DFT results

With DFT-r2SCAN, we obtain for a neutral vacancy on the platinum sublattice in Au₄Pt₄Y (I4/mmm, No. 139) a change of the net moment by a vacancy of 0.00 μB. Calculations on the Zn₂BeSi₃As₆(110) surface (I4̄2d, No. 122) with DFT-r2SCAN yield a surface energy of 0.82 J/m². With DFT-r2SCAN, we obtain for BiNb₆Te (P4/nmm, No. 129) a magnetic moment of 0.00 μB per atom. With DD-RSH-CAM with spin-orbit coupling, we obtain for cubic BaSnO3 (Pm-3m) a calculated band gap of 3.70 eV. Experiment gives it a band gap of 2.99 eV (cubic perovskite, single crystal, 298 K, indirect, melt-grown, undoped, optical absorption). Calculations on the Al₄Ga₇AgTi₄(111) surface (P4/mmm, No. 123) with DFT-r2SCAN yield a surface energy of 1.32 J/m². With DFT-r2SCAN, we obtain for the (20-1) surface of Y2Bi2O (C2/m) an adsorption energy of whole H2 in r2SCAN of -0.09 eV. Calculations on the TcTiGe(202̄1) surface (P6̄2m, No. 189) with DFT-r2SCAN yield a work function of 4.32 eV. Calculations on the BiLi₃O₄(100) surface (P4₂/mnm, No. 136) with r2SCAN+rVV10 yield a surface energy of 0.87 J/m². Calculations on Na₂S₂O₇ (C2, No. 5) with HSEsol yield a calculated least direct gap of 7.41 eV, a density of 2.56 g/cm³ and an energy above competing phases of 26 meV/atom. Experimentally, Na2S2O7 (P-1) has a density of 2.658 g/cm³. With r2SCAN+rVV10, we obtain for Al₂GaSb₃ (Imm2, No. 44) a density of 4.68 g/cm³, an energy above competing phases of 1 meV/atom and a cohesive energy of 3.38 eV/atom. With PBEsol, at the ground state's structure, we obtain for SrSiN₂ (P2₁/c, No. 14) an estimated depth of Ce³⁺'s 5d level below the conduction band of 0.82 eV. With DFT-HSE06, we obtain for Ni₁₁Zn₂O₁₃ (Immm, No. 71) a magnetic moment of 0.00 μB per atom.